Calculated properties

GaAs (space group No. 216), ordered substitutional alloy with P occupying 1/8 of the As sites, cell formula Ga$_8$As$_7$P, SG F-43m, charge 0, shear plane (111), shear direction [11-2], other σ$_{ij}$ = 0; r²SCAN; deformation energy (42% strain in shear) 292.9 meV per atom; deformation energy (45.5% strain in shear) 325.1 meV per atom; deformation energy (49% strain in shear) 356.0 meV per atom
monoclinic P21/c Hf$_{0.5}$Zr$_{0.5}$O$_2$ (001) film sandwiched between short-circuited Pt(110) electrodes, 8 cation planes thick, ordered alloy, clamped to the polar phase's lattice, twofold axis a along the polar phase's long axis, fcc Pt strained to fit the film, abrupt single-domain model, planes counted from an interface, mean of both sides; r2SCAN+rVV10 (remark: not checked against measurements; the electrode is strained by up to 5.7%; an electrode reconstructed); DOS(E$_F$) of cation plane 1 0.043 per eV per cation; DOS(E$_F$) of cation plane 2 0.0023 per eV per cation; DOS(E$_F$) of cation plane 3 0.00015 per eV per cation; DOS(E$_F$) of cation plane 4 7.6e-06 per eV per cation
cluster of 6 Co atoms on α-cristobalite SiO$_2$(101) terminated by 2.4 OSi(CH3)3 and 2.4 OH groups per square nanometer, lowest-energy structure found, unreacted with the surface; HSE06+D3(BJ)//r2SCAN+rVV10 (remark: the same calculation in r2SCAN+rVV10 missed its lab check; may include a change of the surface itself; an atom lies within the surface; includes the cost of raising sunken adatoms to the surface; rests on an intact structure that is metastable against reacting with the surface); energy released per atom when isolated adatoms aggregate into the cluster (positive if exothermic) 1.14 eV
the reaction CH3CCH* → CH2CCH* + H* on Rh(100); harmonic transition-state theory on RPBE//rev-vdW-DF2; 200 °C forward rate constant, log10(k/s⁻¹) 6.0; 300 °C forward rate constant, log10(k/s⁻¹) 7.1; 400 °C forward rate constant, log10(k/s⁻¹) 7.9; log10 of the reverse rate constant in s⁻¹ at 300 °C, per site at unit coverages 8.3; log10 of the reactive sticking coefficient at 300 °C 0.0
TiN (space group No. 225), Cr interstitial migration; r²SCAN; Bader charge of Cr in the lowest-energy configuration 0.74 e; magnetic moment of Cr in the lowest-energy state 0 μ_B; defect relaxation volume in the ground state 17.9 Å^3; shortest Cr-N distance in the lowest-energy state 1.85 Å; shortest Cr-Ti distance in the lowest-energy state 1.93 Å
Pt solute at the Σ5(310)[001] STGB in fcc Cu, replacing Cu at the most compressed boundary site, coverage of one solute atom per 0.81 nm²; r²SCAN (remark: this method missed its lab check); segregation energy from substitutional solution in bulk copper (negative when the solute is bound) 0.07 eV
alpha-Ge, N–C complex ($\mathrm{N_{Ge}}$–$\mathrm{C_{Ge}}$), total magnetic moment 1 μB for q = 0 and 0 μB for q = -1; DD-r2SCAN (remark: such values missed their lab check); relaxation energy in charge state 0, from the equilibrium geometry of charge state -1 0.11 eV; mean number of phonons emitted (Huang–Rhys factor) on relaxing in charge state 0 from the charge -1 geometry 5.5; effective harmonic phonon energy of the q = 0 potential energy curve in the 0/-1 configuration coordinate diagram 21 meV; relaxation energy in charge state -1, from the equilibrium geometry of charge state 0 0.11 eV; mean number of phonons emitted (Huang–Rhys factor) on relaxing in charge state -1 from the charge 0 geometry 5.5; effective harmonic phonon energy of the q = -1 potential energy curve in the 0/-1 configuration coordinate diagram 21 meV
cubic Y2O3 (space group Ia-3), Zn on Y's site, charge +2, spin 3/2, on the Y site with 6 O at a mean 2.28 Å, about C3 symmetry, nucleus: Y with 6 O at 2.21 to 2.36 Å, 2.31 Å from the atom with the most spin, mean of 3 alike; PBEsol on HSE06 geometries (remark: a lower, rearranged state exists; the ground state is unsure; the isotropic part lacks core polarization); isotropic HFCC of ⁸⁹Y 1.99 MHz; ⁸⁹Y uniaxial hyperfine constant (A∥ − a$_{iso}$)/2 -0.09 MHz
N$_2$ adsorbed on the hydroxylated monoclinic HfO$_2$ (001) surface (7.6 bridging OH/nm²), intact molecule, surface coverage 0.95 nm^-2; r2SCAN+rVV10; surface distortion energy 0.04 eV; molecular deformation energy on adsorption 0.00 eV; interaction energy of the deformed adsorbate and surface -0.29 eV; nonlocal vdW term of the adsorption energy -0.14 eV; ΔE$_{ZPE}$ on adsorption 0.03 eV; highest adsorbate harmonic frequency 2424 cm-1
otherwise clean AlN(10-10), reaction OH* → O* + H* (decomposition of an adsorbed fragment; the group's H moves to a surface N atom that is three or more bonds from its site, and its O atom bonds to a surface Al atom that is two bonds from its site) at two bonded surface atoms (Al-OH and N-H), 1.23 nm² cell; transition-state theory on rev-vdW-DF2//r2SCAN+rVV10 (remark: r2SCAN+rVV10 missed its lab check on barriers); decimal log of the per-second rate constant for surmounting the reaction barrier at 1100 °C 8.3; decimal log of the per-second rate constant for surmounting the reaction barrier at 1350 °C 8.9; decimal log of the per-second rate constant for surmounting the reaction barrier at 1600 °C 9.4
amorphous In-Zn oxide (In:Zn = 5:1), nearest metal to an H on metal at interstitial H (charge -1); r2SCAN ΔSCF (remark: not checked against measurements; a learned potential made the glass; without the cell's charged background, about 0.2 eV higher per unit of positive charge; some sites aren't minima in HSE06; some sites include a lasting rearrangement of the glass; most sites probably have a lower form); mean shift in In 3d core-electron binding energy (ΔCEBE) across 25 sites where the atom is indium, measured from that element's average in the defect-free film -0.10 eV; In 3d XPS binding-energy shift from the element's average in the defect-free film (lowest of 25 sites occupied by In) -0.77 eV; XPS binding-energy shift of In 3d from the indium average in the defect-free film (highest value among 25 sites where the probed atom is In) 0.30 eV; ΔBE(In 3d) vs. the defect-free film's In mean, avg. of the 6 sites bonded to 4 O + 1 H -0.12 eV; ΔBE(In 3d) vs. the defect-free film's In mean, avg. of the 18 sites bonded to 5 O + 1 H -0.09 eV
amorphous indium gallium zinc oxide with an atomic ratio of In:Ga:Zn = 1:3:6, O atom (bonded to 2 Ga and 1 Zn; 3.08 Å from the defect) (the lower in coupling of 2 such) at an O vacancy (charge +2; the missing O was bonded to 1 Ga and 3 Zn; nearest metals Ga at 2.0 Å, Zn at 2.1 Å, Zn at 2.7 Å, Zn at 2.8 Å and Ga at 3.4 Å); LAK on r2SCAN geometries (remark: such values missed their lab check; a learned potential made the glass); nuclear quadrupole coupling constant C_Q of ¹⁷O 5.03 MHz